Calculated properties

r2SCAN with a full core hole run on amorphous In-Ga-Zn-O (In:Ga:Zn = 5:1:3), O atom (neighbours In at 2.11 Å (which has 6 O), In at 2.12 Å (6 O), In at 2.21 Å (6 O)), defect-free, quenched sample 1, 1 eV broadening, energy scale calibrated to ZnO's measured peak (remark: not checked against measurements; a learned potential made the glass) finished: absolute height of the 1st of 4 peaks in the oxygen K-edge absorption spectrum = 0.92 Mb, O K-edge XANES peak height (absolute cross section, 2nd of 4 peaks) = 0.74 Mb, O K-edge absorption cross section at the 3rd of 4 peaks = 0.41 Mb, photoabsorption cross-section σ at O K-edge peak 4 of 4 = 0.44 Mb
LAK with a full core hole on r2SCAN geometries run on amorphous In-Ga-Zn-O (In:Ga:Zn = 2:1:1), O atom (neighbours Zn at 1.90 Å (which has 4 O), Ga at 1.97 Å (5 O), In at 2.05 Å (6 O)), defect-free, quenched sample 3, 1 eV broadening, energy scale calibrated to ZnO's measured peak (remark: not checked against measurements; a learned potential made the glass) finished: absolute height of the 1st of 4 peaks in the oxygen K-edge absorption spectrum = 0.91 Mb, O K-edge XANES peak height (absolute cross section, 2nd of 4 peaks) = 0.63 Mb, O K-edge absorption cross section at the 3rd of 4 peaks = 0.57 Mb, photoabsorption cross-section σ at O K-edge peak 4 of 4 = 0.57 Mb
LAK with a full core hole on r2SCAN geometries run on InGaZnO4 (amorphous, low density, 5.24 g/cm³), O atom (neighbours Ga at 1.89 Å (which has 4 O), Ga at 1.96 Å (4 O), Ga at 2.01 Å (4 O); 1.77 Å from the defect) at an O vacancy (charge +2; the missing O was bonded to 2 Ga and 1 Zn; nearest metals Ga at 1.8 Å, Ga at 2.0 Å, Zn at 2.3 Å, Zn at 3.0 Å and Zn at 3.7 Å), 1 eV broadening, energy scale calibrated to ZnO's measured peak (remark: not checked against measurements; a learned potential made the glass; includes a lasting rearrangement of the glass) finished: absorption cross-section at the only O K-edge peak = 1.43 Mb
r2SCAN with half a core hole run on amorphous In-Ga-Zn oxide (In:Ga:Zn = 3:1:2), O atom (neighbours In at 2.10 Å (which has 5 O), In at 2.19 Å (5 O), In at 2.20 Å (6 O), In at 2.22 Å (6 O)), defect-free, quenched sample 1, 1 eV broadening, energy scale calibrated to ZnO's measured peak (remark: not checked against measurements; a learned potential made the glass) finished: absolute height of the 1st of 2 peaks in the oxygen K-edge absorption spectrum = 1.22 Mb, O K-edge XANES peak height (absolute cross section, 2nd of 2 peaks) = 0.92 Mb
LAK with a full core hole on r2SCAN geometries run on amorphous In-Ga-Zn-O (In:Ga:Zn = 2:1:2), O atom (neighbours Zn at 1.89 Å (which has 4 O), Zn at 2.00 Å (4 O), In at 2.06 Å (6 O), Zn at 2.22 Å (5 O)), defect-free, quenched sample 4, rearranged to a lower form, 1 eV broadening, energy scale calibrated to ZnO's measured peak (remark: not checked against measurements; a learned potential made the glass) finished: absolute height of the 1st of 2 peaks in the oxygen K-edge absorption spectrum = 0.89 Mb, O K-edge XANES peak height (absolute cross section, 2nd of 2 peaks) = 0.58 Mb
r2SCAN with half a core hole run on amorphous In-Ga-Zn-O (In:Ga:Zn = 1:1:2), O atom (neighbours Zn at 1.83 Å (which has 3 O), Ga at 1.85 Å (4 O), Zn at 1.95 Å (5 O); 3.48 Å from the defect) at an O vacancy (charge +2; the missing O was bonded to 1 Ga and 2 Zn; nearest metals Zn at 2.4 Å, Zn at 2.5 Å, Ga at 3.0 Å, Zn at 3.6 Å and Zn at 3.6 Å), 1 eV broadening, energy scale calibrated to ZnO's measured peak (remark: not checked against measurements; a learned potential made the glass) finished: absolute height of the 1st of 2 peaks in the oxygen K-edge absorption spectrum = 0.95 Mb, O K-edge XANES peak height (absolute cross section, 2nd of 2 peaks) = 0.55 Mb
r2SCAN with half a core hole run on amorphous In-Ga oxide (In:Ga = 1:1), O atom (neighbours Ga at 1.86 Å (which has 5 O), Ga at 1.86 Å (4 O), In at 2.26 Å (6 O), In at 2.53 Å (7 O)), defect-free, quenched sample 4, 1 eV broadening, energy scale calibrated to ZnO's measured peak (remark: not checked against measurements; a learned potential made the glass) finished: absolute height of the 1st of 4 peaks in the oxygen K-edge absorption spectrum = 1.03 Mb, O K-edge XANES peak height (absolute cross section, 2nd of 4 peaks) = 1.04 Mb, O K-edge absorption cross section at the 3rd of 4 peaks = 0.79 Mb, photoabsorption cross-section σ at O K-edge peak 4 of 4 = 0.43 Mb
r2SCAN with half a core hole run on amorphous In-Ga-Zn-O (In:Ga:Zn = 4:2:3), O atom (neighbours In at 2.08 Å (which has 5 O), In at 2.11 Å (6 O), In at 2.15 Å (5 O)), defect-free, quenched sample 2, 1 eV broadening, energy scale calibrated to ZnO's measured peak (remark: not checked against measurements; a learned potential made the glass) finished: absolute height of the 1st of 3 peaks in the oxygen K-edge absorption spectrum = 1.19 Mb, O K-edge XANES peak height (absolute cross section, 2nd of 3 peaks) = 0.84 Mb, O K-edge absorption cross section at the 3rd of 3 peaks = 0.53 Mb